Relaxed structures from a DFT study of GaAlAs2 (P-4m2) with Si on 1.56% of the As sites (3.4×10²⁰ cm⁻³); ordered alloy, periodic array of neutral dopants, at the undoped r2SCAN lattice

They can include metastable forms, forms that only their symmetry keeps from distorting, and reference structures, such as a clean host or a free molecule. Many lattices were held, and may come from another functional.

A doped cell (32 Al, 63 As, 32 Ga and 1 Si atoms), relaxed in r2SCAN on the undoped crystal's lattice:
128
Lattice="8.0284 8.0284 11.3381 8.0284 -8.0284 -11.3381 -8.0284 8.0284 -11.3381" pbc="T T T"
As 2.015 0.001 -18.429
Ga 0 0.001 -17.019
Ga 4.01 -0.008 -17.004
As 4.015 -2.011 -15.581
As 0 2.007 -15.588
As 4.015 2.007 -15.588
Al 6.021 -2.011 -14.169
Al -2.006 2.007 -14.175
Al 2.006 2.007 -14.175
Al 6.02 2.007 -14.17
As 6.034 -4.009 -12.762
As 2.009 0 -12.761
As 6.023 0 -12.759
As -2.009 4.015 -12.761
As 2.009 4.015 -12.761
As 6.023 4.015 -12.759
Ga 8.028 -7.959 -11.291
Ga 8.028 -4.083 -11.291
Ga 4.028 -4.024 -11.345
Ga 0 -0.001 -11.34
Ga 4.016 -0.006 -11.335
Ga 8.028 -0.006 -11.329
Ga -4.016 4.02 -11.335
Ga 0 4.015 -11.34
Ga 4.016 4.02 -11.335
Ga 8.028 4.02 -11.329
Si 8.028 -6.021 -9.911
As 4.017 -2.014 -9.917
As 8.028 -2.014 -9.929
As 0 2.007 -9.916
As 4.014 2.007 -9.917
As 8.028 2.007 -9.918
As -4.017 6.029 -9.917
As 0 6.022 -9.916
As 4.017 6.029 -9.917
As 8.028 6.028 -9.929
Al 6.049 -6.021 -8.521
Al 10.008 -6.021 -8.521
Al 2.01 -2.006 -8.505
Al 6.03 -2.011 -8.507
Al 10.026 -2.011 -8.507
Al -2.008 2.007 -8.503
Al 2.008 2.007 -8.503
Al 6.023 2.007 -8.504
Al -2.01 6.021 -8.505
Al 2.01 6.021 -8.505
Al 6.03 6.025 -8.507
Al 10.026 6.025 -8.507
As 6.013 -4.015 -7.091
As 10.044 -4.015 -7.091
As 2.008 0 -7.089
As 6.021 -0.001 -7.093
As 10.035 -0.001 -7.093
As -2.008 4.014 -7.089
As 2.008 4.014 -7.089
As 6.021 4.015 -7.093
As 10.035 4.015 -7.093
As -2.009 8.028 -7.09
As 2.009 8.028 -7.09
As 6.013 8.029 -7.091
Ga 4.018 -4.007 -5.665
Ga 8.028 -4.016 -5.681
Ga 12.039 -4.007 -5.665
Ga 0 0.004 -5.664
Ga 4.017 0.001 -5.668
Ga 8.028 -0.001 -5.671
Ga 12.039 0.001 -5.668
Ga 0 4.01 -5.664
Ga 4.017 4.013 -5.668
Ga 8.028 4.015 -5.671
Ga 12.039 4.013 -5.668
Ga 0 8.026 -5.67
Ga 4.018 8.021 -5.665
As 8.028 -2.009 -4.25
As 8.028 6.024 -4.25
As 4.014 -2.004 -4.243
As 12.043 -2.004 -4.243
As 0 2.007 -4.241
As 4.015 2.007 -4.246
As 8.028 2.007 -4.248
As 12.042 2.007 -4.246
As 0 6.021 -4.246
As 4.014 6.018 -4.243
As 0 10.035 -4.248
As 4.013 10.035 -4.249
Al 2.008 -2.003 -2.831
Al 6.023 -2.005 -2.835
Al 10.034 -2.005 -2.835
Al 14.049 -2.003 -2.831
Al 2.009 2.007 -2.825
Al 6.021 2.007 -2.834
Al 10.035 2.007 -2.834
Al 14.048 2.007 -2.825
Al 2.008 6.018 -2.831
Al 6.023 6.019 -2.835
Al 10.034 6.019 -2.835
Al 2.008 10.035 -2.832
As 1.994 -0.005 -1.424
As 6.019 0 -1.421
As 10.038 0 -1.421
As 14.062 -0.005 -1.424
As 1.994 4.019 -1.424
As 6.019 4.014 -1.421
As 10.038 4.014 -1.421
As 2.005 8.028 -1.421
As 6.02 8.028 -1.422
As 2.005 12.043 -1.421
Ga 4 0.009 -0.006
Ga 8.028 0.001 -0.003
Ga 12.056 0.009 -0.006
Ga 4 4.005 -0.006
Ga 8.028 4.014 -0.003
Ga 4.013 8.023 0.003
As 4.019 2.007 1.427
As 8.028 2.007 1.42
As 12.038 2.007 1.427
As 4.011 6.014 1.421
As 8.028 6.021 1.422
As 4.014 10.036 1.421
Al 6.023 2.007 2.833
Al 10.034 2.007 2.833
Al 6.019 6.022 2.833
Al 2.006 10.035 2.834
As 6.019 4.015 4.248
As 10.038 4.015 4.248
As 6.021 8.029 4.249
Ga 8.028 4.017 5.668
As 8.028 6.021 7.092
